Simulation summary

[r²SCAN with HSE06's shift] amorphous Ge-Se-As (39 at.% Se and 21 at.% As, balance Ge) (remark: a learned potential made the glass; this method failed a lab check: Tauc gap, between like materials): theoretical Tauc optical gap = 0.824 eV
[r²SCAN with HSE06's shift] amorphous Hf45Sr36Mg13Al6 oxide (remark: a learned potential made the glass): theoretical Tauc optical gap = 5.46 eV, RI at 633 nm = 1.872
[r²SCAN with HSE06's shift] amorphous hafnium aluminum oxide (Hf₀.₅₁Al₀.₄₉O₁.₇₅₅) (remark: a learned potential made the glass): theoretical Tauc optical gap = 5.83 eV, RI at 633 nm = 1.935
[r²SCAN with HSE06's shift] amorphous aluminum silicon boron oxide (Al₀.₄₂Si₀.₃B₀.₂₈O₁.₆₅) (remark: a learned potential made the glass): theoretical Tauc optical gap = 6.61 eV, RI at 633 nm = 1.546